Computed values

With DFT-PBEsol, we obtain for CuGdLaO4 (space group Cmcm) a density of states within about 0.4 eV of the Fermi level of 0.162 states/eV per atom, a spin polarisation near the Fermi level of 18.84 % and a largest spin moment on one atom of 6.764 μB. With PBE+D3(BJ), we obtain for Mo3S8Ta (space group P-6m2) (+3% biaxial strain in the (0001) plane, other dimensions held) a density of states within about 0.4 eV of the Fermi level of 0.181 states/eV per atom and a mean in-plane stress, positive in tension of 7.361 GPa. With RPBE, we obtain for CNb3O2 (space group P-3m1) a density of states within about 0.4 eV of the Fermi level of 0.449 states/eV per atom. With DFT-PBE, we obtain for MoN2W (space group P3m1) (+0.5% biaxial strain in the (10-10) plane) a density of states within about 0.4 eV of the Fermi level of 0.468 states/eV per atom, an energy relative to the unstrained cell of 1.177 meV/atom and a mean in-plane stress, positive in tension of 3.719 GPa. Calculations on MoNbS8Ti2 (space group P3m1) with DFT (r2SCAN) yield a density of states within about 0.4 eV of the Fermi level of 0.331 states/eV per atom. With SCAN, we obtain for Hf4N6NbZr (space group P3m1) (-1.5% biaxial strain in the (0001) plane) a density of states within about 0.4 eV of the Fermi level of 0.300 states/eV per atom. Calculations on HfNbAlC (space group P-6m2) (P-6m2 order with 33% unlike pairs) with DFT-PBE yield a density of states within about 0.4 eV of the Fermi level of 0.324 states/eV per atom. Calculations on Ag3Cu3Sn2 (space group Pm) (-0.8% uniaxial strain along [001]) with DFT-PBEsol yield a density of states within about 0.4 eV of the Fermi level of 0.265 states/eV per atom, an energy relative to the unstrained cell of 0.266 meV/atom and a uniaxial stress, positive in tension of -0.591 GPa. Calculations on orthorhombic GeNi2 (+1% biaxial strain in the (100) plane) with DFT-PBE yield a density of states within about 0.4 eV of the Fermi level of 0.513 states/eV per atom, an energy relative to the unstrained cell of 1.530 meV/atom and a mean in-plane stress, positive in tension of 2.268 GPa. Calculations on Hg3InNa8Pb4 (space group P-6m2) with DFT-PBE yield a density of states within about 0.4 eV of the Fermi level of 0.299 states/eV per atom. With AM05, we obtain for CuF12MnRh2 (space group P-1) (remark: not the ground state) a density of states within about 0.4 eV of the Fermi level of 0.609 states/eV per atom, a spin polarisation near the Fermi level of 7.96 % and a largest spin moment on one atom of 2.967 μB. Calculations on orthorhombic perovskite NbO3Sr with revTPSS yield a density of states within about 0.4 eV of the Fermi level of 0.267 states/eV per atom.